Within DFT-PBEsol, a Ca3MnO4(010) slab (C2/m, no. 12) (8.3 Å thick layer) is found to have an ionization energy of 1.98 eV.
Measurements on AlN (P63mc) find an ionisation energy of 9.5 eV (air-exposed epitaxial film, unchanged after sputter and anneal, synchrotron ARUPS). Within DFT (LDA), the (10-10) face of aluminum nitride (AlN) (13.5 Å thick layer) is found to have an ionization energy of 5.87 eV.
Within DFT (LDA), the (11-20) surface of InGaNAs (P3m1) (7.5 Å film) is found to have an ionization energy of 5.30 eV.
Within DFT (r2SCAN), a RbLaO2(11-20) slab (R-3m, no. 166) (7.5 Å thick layer) is found to have an ionization energy of 3.32 eV.